Simulation summary

An O atom (bonded to 3 In and 1 Zn; 2.35 Å from the defect) at an O vacancy (charge +2; the missing O was bonded to 3 In and 1 Zn; nearest metals Zn at 2.1 Å, In at 2.4 Å, In at 2.5 Å, In at 3.0 Å and Zn at 3.7 Å) in amorphous indium zinc oxide with an atomic In:Zn ratio of 2:1 was studied in r2SCAN (remark: not checked against measurements; a learned potential made the glass; includes a lasting rearrangement of the glass; without the cell's charged background, about 0.2 eV higher per unit of positive charge; with the core hole its sign may differ), where its initial-state O 1s binding-energy shift (relative to its element's mean in the defect-free film) equals 0.78 eV and its initial-state O 1s binding-energy shift (relative to the same atom without the defect) equals 0.45 eV.
A Co atom (bonded to 5 C and Co, and to Al of the surface) of intact adsorbed dicobalt hexacarbonyl tert-butylacetylene on bare alpha-Al2O3 (0001) (coverage = 0.73/nm2) was studied in PBEsol ΔSCF on r²SCAN+rVV10 geometries (remark: not checked against measurements; a bond of the surface opens; less sure, as electrons probably drifted into a level that the hole pulls down; less sure for a transition metal in a compound), where its core-level Co 2p3/2 binding-energy shift (relative to Co bonded to 5 C and Co in gaseous CCTBA) equals -0.06 eV.
the reaction AlH3(N(CH3)3)* → AlH2(N(CH3)3)* + H* on Al/Ni-terminated NiAl(110) precovered with 2.4 dmap per nm² (1.64 nm² cell, dmap: 1-dimethylamino-2-propoxide) was studied in harmonic transition-state theory on RPBE//rev-vdW-DF2 (remark: the layer has a lower arrangement that the search missed; any barrier to entering the layer is left out; may be too fast, as any rise to the separated fragments isn't counted), where its log10 of the reaction probability per collision from the gas (300 °C, if the layer doesn't block it) equals 0.0.
Within r²SCAN-D4//ωB97X-D3(BJ), the reactant complex of the gas-phase ligand exchange Ti(N(CH3)2)4 + Al(CH3)2Cl → Ti(N(CH3)2)3Cl + Al(N(CH3)2)(CH3)2 (spin multiplicity 1) (remark: not checked against measurements) is found to have an enthalpy at 298 K relative to the separated reactants of -125.1 kJ/mol.
The band of the torsion of OH bonded to Si (one mode per cell) at the reacting site before the step O-HfCl3* + MeNH2 → O-HfCl2(NHMe)* + HCl (earlier: HfCl4 binds at O-H and loses Cl as HCl) on OH-terminated α-cristobalite SiO2(101) with 4.9 single Si-OH groups per nm² (A_cell = 1.6 nm²) was studied in PBEsol (remark: not checked against measurements; rough, from few k-points), where its infrared intensity (per cell, summed over both in-plane directions) equals 120 km/mol.
One impact of a neutral 50 eV Ne atom on bare Si(100), with buckled dimers (p(2×2)) (incident along the normal, on a line that passes 1.79 Å from Si at the top and 0.84 Å from Si 1.4 Å below the top, slab at 0 K, depths below the host's highest atom, negative above it) was studied in r²SCAN molecular dynamics (remark: one trajectory, not a mean), where its gain in potential energy (at 17.9 fs) equals 14.59 eV, its gain in potential energy (at 19.4 fs) equals 13.83 eV, its gain in potential energy (at 47.3 fs) equals 14.44 eV, its gain in potential energy (at 101.3 fs) equals 34.43 eV, its gain in potential energy (at 299.3 fs) equals 28.05 eV and its gain in potential energy (at 542.3 fs) equals 20.61 eV.
the reaction Ru(acac)3* → Ru(acac)2* + acac* on Ru(0001) precovered with 12.6 Si per nm² (1.59 nm² cell, acac: acetylacetonate) was studied in harmonic transition-state theory on RPBE//rev-vdW-DF2 (remark: the surface itself rearranges; an adsorbed state may be short-lived; the layer has a lower arrangement that the search missed; the search may have missed a lower arrangement of the layer; the path may rise further; only an estimate, as no saddle converged; may be too fast, as any rise to the separated fragments isn't counted; the reactant is unbound in this method, so this means little), where its log10 of the forward rate constant in s⁻¹ (200 °C) equals -5.8, its log10 of the forward rate constant in s⁻¹ (300 °C) equals -2.7 and its log10 of the forward rate constant in s⁻¹ (400 °C) equals -0.5.
Vacancy-assisted bismuth migration in MoC (space group P-6m2) (substituting for C, as a complex with a vacant C site) was studied in PBEsol on r²SCAN geometries (remark: not checked against measurements; activation energies built on it missed their lab check), where its migration barrier (within the (001) plane) equals 3.66 eV, its upper bound on the migration barrier (in all three dimensions) equals 4.85 eV and its top of the highest hop in which the guest moves (above the lowest guest-vacancy pair) equals 3.66 eV.
A surface Co atom (bonded to 9 Co, and to Co of the adsorbate; level with the adsorbate-free surface's top heavy atom; one of 3 alike) beside the adsorbed product of the step Co(C5H5)(CO)* → Co(C5H5)* + CO* (earlier: CoCp(CO)2 dissociates at its bond to CO) on bare Co(0001) slab (coverage = 1.19/nm2) was studied in r²SCAN on r²SCAN+rVV10 geometries (remark: the product may have lower forms), where its Bader charge of Co (ground state) equals -0.04 e, its Bader charge of Co (with the core hole, counting its charge) equals -0.15 e, its local spin moment of Co (ground state) equals 1.87 μB and its local spin moment of Co (with the core hole) equals 0.53 μB.
A Ga atom (bonded to 4 O; to 5 O without the defect; 3.35 Å from the defect) at interstitial H (charge +1; as a hydroxyl; nearest metals Ga at 2.3 Å, Ga at 2.4 Å, Ga at 2.6 Å, Ga at 3.3 Å and Ga at 3.3 Å) in amorphous gallium zinc oxide with an atomic Ga:Zn ratio of 2:1 was studied in r2SCAN (remark: not checked against measurements; a learned potential made the glass; without the cell's charged background, about 0.2 eV higher per unit of positive charge; with the core hole its sign may differ), where its initial-state Ga 1s binding-energy shift (relative to its element's mean in the defect-free film) equals -0.09 eV and its initial-state Ga 1s binding-energy shift (relative to the same atom without the defect) equals 0.09 eV.
Within DD-RSH-CAM, Rh on W's site in WO3 (space group P21/c) (remark: less sure for a partly filled d or f shell) is found to have a transition level above valence band (+2/+1) of 1.19 eV, a transition level below conduction band (+2/+1) of 2.67 eV, a transition level above valence band (+1/0) of 1.62 eV, a transition level below conduction band (+1/0) of 2.24 eV, a transition level above valence band (-2/-3) of 2.55 eV and a transition level below conduction band (-2/-3) of 1.31 eV.
Titanium on the gallium site in zinc blende GaAs (defect charge -1, spin quantum number 1, point symmetry close to -43m (T_d)) was studied in HSE06, where its net spin on all the As atoms equals 0.12 electrons, its net spin on all the Ga atoms equals 0.15 electrons and its net spin on all the Ti atoms equals 1.73 electrons.
Vacancy-assisted iron migration in CoSi2 (space group Fm-3m) (substituting for Co, as a complex with a vacant Co site) was studied in r2SCAN (remark: not checked against measurements), where its solute-vacancy binding energy (positive if they attract) equals 0.09 eV.
Within r²SCAN+rVV10, the band of the N-H stretch of weakly hydrogen-bonded NH bonded to two Si (one mode per cell) at the reacting site after the step N-H* + Ru(EtCp)(dmpd) → N-Ru(EtCp)* + Hdmpd (dmpd = 2,4-dimethylpentadienyl) on β-Si3N4(0001) with 6.0 NH2 and 6.0 NH per nm² (1.5 nm² cell) (remark: such values missed their lab check in r2SCAN+rVV10; the product may have lower forms; rough for a hydrogen-bonded group) is found to have an anharmonic wavenumber (Morse estimate) of 3230 cm-1.
adsorbed CH3CHCH2 on Si–Ti-terminated C54-TiSi2(131) (lattice constants ordered a < b < c) was studied in rev-vdW-DF2 (remark: this method missed its lab check on binding energies), where its harmonic free energy of adsorption at 10 Pa (200 °C) equals 0.07 eV, its harmonic free energy of adsorption at 10 Pa (300 °C) equals 0.36 eV and its harmonic free energy of adsorption at 10 Pa (400 °C) equals 0.64 eV.
Within harmonic transition-state theory on rev-vdW-DF2, the elementary step SiHCl3* → SiHCl2* + Cl* on the Cl-precovered (8.7 per nm²) Si-terminated NiSi2(111) surface (lateral cell area: 1.15 nm²) (remark: this method missed its lab check on clean surfaces' barriers; the surface itself rearranges; the layer rearranges into a higher form than its reference, and a lower one may exist; an adsorbed state may be short-lived; the barrier may be too high, as the path starts above the reactants' lowest state) is found to have a log10 of the backward rate constant in s⁻¹ (300 °C, per site at unit coverages) of 4.4.